{"compound": "amorphous In-Ga-Zn oxide (In:Ga:Zn = 3:1:1)", "system": "In atom (neighbours O at 2.07, 2.14, 2.15, 2.29 and 2.38 Å; H at 1.89 Å; nearest metal Zn at 2.93 Å; 1.89 Å from the defect) at interstitial H (charge -1; as H on metal; nearest metals In at 1.9 Å, In at 2.0 Å, In at 2.7 Å, Zn at 2.9 Å and In at 3.2 Å)", "method": "LAK on r2SCAN geometries", "remark": "such values missed their lab check, which had only other elements; a learned potential made the glass; usually not the lowest form at this charge; includes a lasting rearrangement of the glass", "¹¹⁵In NQCC (C_Q) [MHz]": -165, "electric-field-gradient (EFG) asymmetry η": 0.79}
{"compound": "InGaZnO₄ (amorphous, low density, 5.24 g/cm³)", "system": "In atom (bonded to 4 O; 3.03 Å from the defect) at an O vacancy holding two H (charge +2; as one H on metal and a hydroxyl; the missing O was bonded to 1 In, 1 Ga and 1 Zn; nearest metals Ga at 1.6 Å, Zn at 2.0 Å, Zn at 3.0 Å, In at 3.0 Å and In at 3.6 Å)", "method": "r2SCAN meta-GGA", "remark": "such values missed their lab check, which had only other elements; a learned potential made the glass", "¹¹⁵In NQCC (C_Q) [MHz]": 465, "electric-field-gradient (EFG) asymmetry η": 0.15}
{"compound": "amorphous-phase In₂O₃", "system": "In atom (bonded to 5 O; 2.90 Å from the defect) at an O vacancy holding one H (charge +1; as H on metal; the missing O was bonded to 3 In; nearest metals In at 1.9 Å, In at 2.0 Å, In at 2.9 Å, In at 3.6 Å and In at 3.7 Å)", "method": "HSE06 on r2SCAN geometries", "remark": "such values missed their lab check, which had only other elements; a learned potential made the glass", "¹¹⁵In NQCC (C_Q) [MHz]": -276}
{"compound": "amorphous In-Ga-Zn oxide (In:Ga:Zn = 2:1:1)", "system": "In atom (bonded to 5 O at 2.09 to 2.36 Å), defect-free, quenched sample 3", "method": "r2SCAN meta-GGA", "remark": "such values missed their lab check, which had only other elements; a learned potential made the glass", "¹¹⁵In NQCC (C_Q) [MHz]": -149, "electric-field-gradient (EFG) asymmetry η": 0.76}
{"compound": "amorphous In-Ga-Zn oxide (In:Ga:Zn = 4:1:1)", "system": "In atom (bonded to 6 O at 2.11 to 2.46 Å), defect-free, quenched sample 3", "method": "r2SCAN with semicore states", "remark": "such values missed their lab check, which had only other elements; a learned potential made the glass", "¹¹⁵In NQCC (C_Q) [MHz]": 275}
{"compound": "amorphous In-Zn-O with In:Zn = 1:1", "system": "In atom (bonded to 5 O at 2.01 to 2.36 Å), pristine, quenched model 4", "method": "LAK on r2SCAN geometries", "remark": "such values missed their lab check, which had only other elements; a learned potential made the glass", "¹¹⁵In NQCC (C_Q) [MHz]": -408}
{"compound": "amorphous In-Ga-Zn oxide (In:Ga:Zn = 1:1:4)", "system": "In atom (bonded to 5 O; 2.92 Å from the defect) at interstitial H (charge +1; as a hydroxyl; nearest metals Zn at 2.5 Å, In at 2.6 Å, Ga at 2.7 Å, In at 2.8 Å and Zn at 2.9 Å)", "method": "HSE06 on r2SCAN geometries", "remark": "such values missed their lab check, which had only other elements; a learned potential made the glass", "¹¹⁵In NQCC (C_Q) [MHz]": -214}
{"compound": "amorphous multicomponent oxide with In, Ga and Zn cations in a mole ratio of 1:1:2", "system": "In atom (bonded to 5 O at 2.09 to 2.37 Å), pristine, quenched model 3", "method": "r2SCAN with semicore states", "remark": "such values missed their lab check, which had only other elements; a learned potential made the glass", "¹¹⁵In NQCC (C_Q) [MHz]": -258}